Calculated properties

GaAl3P2As2 in R3m, neutral F interstitial, 32-atom cell | r2SCAN meta-GGA | theoretical widest gap near the Fermi level: 1.811 eV | theoretical gap between filled and empty levels: 0.000 eV
(0 1 0)-oriented InGa2AsSb2 surface in Cm, film thickness 4.3 Å | HSEsol | electron affinity: 3.6 eV
ordered Cd0.25Zn0.75Se0.5Te0.5 in Pmm2 | r2SCAN meta-GGA | lattice constant a: 4.233 Å | lattice constant b: 4.256 Å | lattice constant c: 12.01 Å
chalcopyrite AgGaSe2 | DFT-LDA | theoretical gap between filled and empty levels: 0.161 eV | theoretical widest gap near the Fermi level: 0.309 eV [measured: band gap = 1.8 eV (chalcopyrite, 298 K, direct)]
calcium magnesium sulfide (CaMg2S3) in P-3m1, (10-10) surface, film thickness 9.8 Å | DFT-LDA | electron affinity: 3.8 eV
intermetallic Hf2Ga2Al in Fdd2 | DFT (PBEsol) | theoretical band gap: 0.0 eV
SrN6 in Fddd, neutral N vacancy (3-fold site), 56-atom cell | PBE0 | theoretical widest gap near the Fermi level: 3.591 eV | theoretical gap between filled and empty levels: 2.172 eV | net spin moment of the cell: 1 μB | largest spin moment on one atom: 0.212 μB
hafnium selenide (Hf3Se2), neutral Hf vacancy (8-fold site) in a sheet, 20-site supercell | N12 (remark: doubtful) | work function: 3.9 eV
Y4Au4Si3Ge in Cm | PET-OMAD-S (machine-learned potential) | shear modulus (Hill average): 46.48 GPa | Young's modulus (Hill average): 120.1 GPa | highest zone-centre vibration of the computed cell: 336.4 cm⁻¹ | energy of mixing from YAuSi and YAuGe in the P63mc structure: 3.200 meV/atom | Poisson's ratio (Hill average): 0.292 | longitudinal speed of sound in a polycrystal: 4.184 km/s
(1 1 0)-oriented intermetallic CoPd4Al5 surface in P4/mmm, film thickness 6.3 Å | DFT (PBEsol) | net magnetic moment: 0.0 μB per atom
Cs2NbBr2I4 in C2/m, (110) surface, 13.6 Å film | DFT (PBEsol) | surface energy: 0.1 J/m²
LiBaInCl6 in P312 | PBEsol+SOC | theoretical widest gap near the Fermi level: 3.649 eV | theoretical gap between filled and empty levels: 3.649 eV
ordered PbGe4Se1.5S0.5Te3 in Cm | DFT (PBEsol) | formation energy: -0.2 eV per atom
In5GaAs2Sb4 in C2, (100) surface, 20.1 Å film | r²SCAN+D3(BJ)-ATM | ionization potential: 4.7 eV
molybdenum gallium carbide (Mo2GaC) in R3m, Si on the C site, site fraction 1/7 | vdW-DF3-opt2 | density of states within about 0.4 eV of the Fermi level: 0.569 states/eV per atom
(1 0 0)-oriented intermetallic Sc2Pd2Sn surface in P4/mbm, film thickness 15.0 Å | DFT (PBEsol) | theoretical band gap: 0.0 eV